| crystal | space group | system | functional | result |
|---|---|---|---|---|
| TiZr2S3Se3 | R3 | - | r2SCAN0 | calculated E_g 1.90 eV |
| gamma-AlTi | P4/mmm | +1% uniaxial strain along [001] | SCAN+rVV10 | electronic density of states near the Fermi level (within about 0.2 eV) 0.759 states/eV per atom; mean magnitude of the group velocity on the Fermi surface 4.177 10⁵ m/s; E_strain 0.822 meV per atom; uniaxial stress (tension positive) 1.522 GPa |